First-principles data

formula & symmetry & system & method & remark & result & measured \\
\hline
discandium carbide (Sc$_{2}$C) & P6$_{3}$mc, hexagonal & - & DFT (PBEsol) & doubtful & phonon contribution to the basal-plane electrical resistivity at 300 K 38.63 μΩ·cm; phonon resistivity ρ$_{ph}$ parallel to c at T = 300 K 156.8 μΩ·cm; electron-phonon coupling strength λ 0.274; electronic mean free path ℓ at 300 K 4.165 nm & - \\
ordered Ti$_{2}$Sn$_{0.5}$Ge$_{0.5}$AsTe$_{2}$ & I-42m, tetragonal & - & BEEF-vdW & - & cell volume per atom 21 Å³/atom & - \\
Bi$_{2}$O$_{6}$PbSn & R-3, rhombohedral & - & DFT (PBEsol) & doubtful & hole effective mass (harmonic mean over directions) 1.144 m_e & - \\
wurtzite beryllium monoxide & P6$_{3}$mc, hexagonal & +1.5% biaxial strain parallel to (11-20), zero out-of-plane strain & hybrid DFT (HSE06) & - & theoretical minimum vertical band gap 9.172 eV & unstrained BeO (P63mc): band gap 10.6 eV \\
K2NaLiSSe & Pmm2 & +1% biaxial strain in the (100) plane & DFT (PBEsol) & - & energy relative to the unstrained structure 0.787 meV atom⁻¹; average of the two in-plane principal stresses (tension taken as positive) 0.500 GPa & - \\
Ge$_{4}$Ta$_{3}$Te$_{4}$Zr & I4mm, tetragonal & - & SOGGA11 & doubtful: it includes the strain energy of another functional's geometry & enthalpy of formation -0.5 eV per atom & - \\
ordered SnPtS$_{3.5}$Te$_{0.5}$ & Cm, monoclinic & - & DFT (r2SCAN) & - & hole effective mass (harmonic mean over directions) 0.420 m_e & - \\
Ag$_{2}$MgS$_{4}$Si & I-4, tetragonal & - & DFT (r2SCAN) & - & cell volume per atom 22 Å³/atom & - \\
CuGaLa & C2/m, monoclinic & - & MS0 & - & average DOS within approximately ±0.2 eV of the Fermi level 0.682 states/eV per atom & - \\
AlF$_{6}$Sb & R-3, rhombohedral & - & PET-OMat-S (machine-learned potential) & - & wavenumber of the lowest-lying optical phonon at the Brillouin zone centre (negative if imaginary) 82.87 1/cm & - \\
CuLuSe$_{2}$ & R-3m, rhombohedral & - & DFT (r2SCAN) & - & wavenumber of the lowest-lying optical phonon at the Brillouin zone centre (negative if imaginary) 59.61 1/cm & - \\
ordered Cd$_{0.8}$Zn$_{0.2}$S$_{0.2}$Te$_{0.8}$ & R3m, rhombohedral & - & DFT (r2SCAN) & - & cell volume per atom 32 Å³/atom & - \\
ordered Sn$_{0.25}$Si$_{0.75}$ & P2/m, monoclinic & - & hybrid DFT (HSE06) & - & theoretical minimum vertical band gap 0.628 eV & - \\
GePtZr & F-43m, cubic & - & mBJ & - & hole effective mass (harmonic mean over directions) 0.396 m_e & - \\
Au$_{3}$NbTe$_{4}$ & P-43m, cubic & - & DFT-LDA & - & theoretical band-gap energy 1.0 eV & - \\
AsGaSeSi & P3m1, trigonal & - & PBEsol0 & - & theoretical minimum vertical band gap 2.372 eV & - \\